First-principles data

r²SCAN gives rhombohedral Ag2Al5 in R-3m a g(EF) of 0.35 per eV per atom.